Simulation summary

Within r2SCAN on r2SCAN+rVV10 geometries, reacted F2 (split into 2 × F (on Hf)) on bare (001) surface of monoclinic HfO<sub>2</sub> (adsorption density 0.95 nm⁻²) (remark: the surface is metastable, as it has a lower form; other products may be lower) is found to have a change in the vacuum energy level from the adsorbate-free to the adsorbate-covered surface of 0.52 eV.